Computed values

Crystal & System & Method & Remark & Result \\
\hline
clean 2×1-reconstructed Si(001) surface & band of the antisymmetric B-H stretch of BH2 bonded to Si and Sn (one mode per cell) at the reacting site after the step BH3(g) → BH2* + H* (at the two atoms of one dimer (bare Si and bare Sn)), 2.4 nm² supercell & rev-vdW-DF2 & the product may have lower forms & average length of the stretching bonds 1.208 angstrom \\
α-cristobalite SiO$_{2}$(101) with a single-silanol density of 4.9 nm⁻² & band of the Si-O stretch of OH bonded to Si (mixed with the bend of OH bonded to Si; motion of the slab's own bonds; the higher in wavenumber of 2 such; 2 modes per cell) at the reacting site after the step O-Ru(C5H5)* + H2O + H2O → O-Ru(OH)* + CpH + H2O (earlier: RuCp2 binds at O-H and loses Cp as CpH), 1.6 nm² supercell & DFT (PBEsol) & the product may have lower forms & average length of the stretching bonds 1.629 angstrom \\
pristine Ru(0001) & band of the Si-Cl stretch of Cl bonded to Si (mixed with the Ru-Si stretch of Si bonded to three Cl and Ru; one mode per cell) at the reacting site after the step SiCl4 → SiCl3* + Cl*, 1.0 nm² supercell & r2SCAN+rVV10 & the product may have lower forms & average length of the stretching bonds 2.057 angstrom; Cartesian IFC between the bonded atoms in the bond direction 14.0 eV/Å²; fraction of the band's vibrational character from the assigned motion 78 % \\
(0001) surface of β-Si$_{3}$N$_{4}$ bearing 6.0 NH$_{2}$ and 6.0 NH per square nanometer & band of the N-H stretch of weakly hydrogen-bonded NH bonded to two Si (one mode per cell) at the reacting site before the step N-H* + Ru(EtCp)(dmpd) → N-Ru(EtCp)* + Hdmpd (dmpd = 2,4-dimethylpentadienyl), 1.5 nm² supercell & rev-vdW-DF2 & - & average length of the stretching bonds 1.032 angstrom \\
HfO$_{2}$($\bar{1}$11) (monoclinic, hydroxylated, terminal OH 2.3/nm², bridging OH 2.3/nm²) & band of the O-H stretch of OH bonded to Al and Hf (one mode per cell) at the reacting site after the step O-H* + AlMe3 → O-AlMe2* + CH4, 1.3 nm² supercell & r2SCAN+rVV10 & the product may have lower forms & average length of the stretching bonds 0.965 angstrom; Cartesian IFC between the bonded atoms in the bond direction 47.7 eV/Å² \\
amorphous InGaZnO$_{4}$ with 6.9 OH/nm² & band of the O-H stretch of weakly hydrogen-bonded OH bonded to two Zn (one mode per cell) at the reacting site after the step O-H* + TiCl4 → O-TiCl3* + HCl, 1.2 nm² supercell & r2SCAN+rVV10 & one small patch, and a learned potential made the glass; the product may have lower forms & average length of the stretching bonds 0.963 angstrom; Cartesian IFC between the bonded atoms in the bond direction 49.1 eV/Å²; hydrogen-bonded H···Cl separation 2.53 angstrom \\